Computed values

crystal	space group	system	theory	remark	result
spinel Y2CdS4	No. 227	+3% (001) biaxial strain	r2SCAN	-	average volume per atom 25.9 Å3/atom
TiWO5	No. 107	at 20 GPa	MACE-MPA-0 (machine-learned potential)	-	average volume per atom 15.2 Å3/atom
SnGe4Si7	No. 8	-	PBEsol	-	bulk modulus 79 GPa
Ba2SbNbO6	P4/mmm	-	PBEsol	-	D_calc 6.574 g/cc; average distance from each atom to its closest neighbor 2.220 Å; cell parameter a 4.188 Å; lattice constant c 8.427 Å; average Sb-site bond length (6 nearest neighbors) 2.155 Å
InGaSSe	-	sheet	HSEsol	-	calculated smallest valence-to-conduction band gap at the same k-point 2.927 eV
ZrTa2C2Si	No. 164	-	PBEsol	-	average volume per atom 13.5 Å3/atom
Ge3N2P2	Pm	-	AM05	doubtful: it includes the strain energy of another functional's geometry	formation energy from the elements 0.18 eV per atom
MgPbSe2	No. 166	-	LDA	without LO-TO splitting	maximum zone-center phonon frequency (no LO-TO splitting) 233 cm⁻¹